Within RPBE on rescaled rev-vdW-DF2 geometries, substitutional Sn at the Si site 1.6 Å below the Ni/Si-terminated NiSi(010) surface (axes chosen so that b < a < c) (remark: the same calculation in rev-vdW-DF2 missed its lab check on pure metals; metastable, as a structure with a displaced host atom lies lower) is found to have a substitution energy referenced to solid α-Sn and solid Si of 1.38 eV and a segregation energy E_seg with respect to the same type of site at a depth of 5.0 Å (negative if this site is favoured) of -0.03 eV.

the N-terminated ε-TaN(10-11) surface with one N atom 4.8 Å below it replaced by Sb was studied in r2SCAN+rVV10 on rescaled rev-vdW-DF2 geometries (remark: the same calculation in rev-vdW-DF2 missed its lab check on pure metals), where its defect formation energy of substitutional Sb at N site, μ_Sb from SbH3(g) − 3/2 H2, μ_N from NH3(g) − 3/2 H2 equals 8.91 eV.

Within DFT-r2SCAN, Mg substituted at the Ta position in non-crystalline Ta75Si25 (averaged over sites) (remark: not checked against measurements; a learned potential made the glass) is found to have a ΔE_sub, reference: bulk Mg, bulk Ta of 1.11 eV.

Within r2SCAN+rVV10 on rescaled rev-vdW-DF2 geometries, substitutional S at the Co site 0.2 Å below the Al/Co-terminated CoAl(110) surface (structural relaxation displaces sulfur from the site) (remark: the same calculation in rev-vdW-DF2 missed its lab check on pure metals; the slab may have a lower magnetic state) is found to have an E_sub (S vs. H2S(g) − H2(g), Co vs. FM solid Co) of -1.50 eV and a segregation energy E_seg with respect to the same type of site at a depth of 4.1 Å (negative if this site is favoured) of -4.64 eV.

substitutional Rh on a top-layer Si site of the Mo/Si-terminated tetragonal MoSi2(110) surface was studied in rev-vdW-DF2 (remark: this method missed its lab check on pure metals), where its E_f(Rh_Si) with respect to solid Rh and Si equals -0.35 eV and its segregation energy E_seg with respect to the same type of site at a depth of 4.5 Å (negative if this site is favoured) equals -2.80 eV.

Within BEEF-vdW on rescaled rev-vdW-DF2 geometries, Sc substituting for one Si atom 2.1 Å beneath the Ru/Si-terminated (110) surface of CsCl-type RuSi (remark: the same calculation in rev-vdW-DF2 missed its lab check on pure metals) is found to have an E_f(Sc_Si) with respect to solid Sc and Si of -0.69 eV and a segregation energy E_seg with respect to the same type of site at a depth of 4.2 Å (negative if this site is favoured) of 0.09 eV.

Sb in place of one Ti atom 2.2 Å below the TiN(100) surface was studied in rev-vdW-DF2 (remark: this method missed its lab check on pure metals; run without spin, though it may be magnetic), where its reaction energy of Sb-for-Ti substitution by SbH3 gas, with 3/2 H2(g) and solid Ti as by-products equals 7.02 eV and its segregation energy E_seg with respect to the same type of site at a depth of 4.2 Å (negative if this site is favoured) equals 0.27 eV.

Br in place of one Si atom 4.6 Å below the Si/Ti-terminated C54-TiSi2(131) surface (axes a < b < c) was studied in rev-vdW-DF2 (remark: this method missed its lab check on pure metals), where its formation energy of substitutional Br on the Si site relative to HBr(g) − 1/2 H2(g) and Si(s) equals 1.63 eV.

V substituted at the Ru position in non-crystalline Ru37Ta37N26 (averaged over sites) was studied in DFT-r2SCAN (remark: not checked against measurements; a learned potential made the glass; only 2 sites gave a value), where its ΔE_sub, reference: bulk V, bulk Ru equals -0.15 eV.

Within PBEsol on r2SCAN geometries, In substituted at the Ni position in non-crystalline Ni55W45 (averaged over sites) (remark: not checked against measurements; a learned potential made the glass) is found to have a ΔE_sub, reference: bulk In, bulk Ni of 1.35 eV.

substitutional Rh at a lattice site 4.6 Å below the stepped Ir(211) surface was studied in RPBE on rescaled rev-vdW-DF2 geometries (remark: the same calculation in rev-vdW-DF2 missed its lab check on pure metals), where its E_f(Rh_Ir) with respect to solid Rh and Ir equals -0.07 eV.

Within rev-vdW-DF2, Ta substituting for one Mo atom at a depth of 5.2 Å in Mo(111) (remark: this method missed its lab check on pure metals) is found to have an E_f(Ta_Mo) with respect to solid Ta and Mo of -0.36 eV.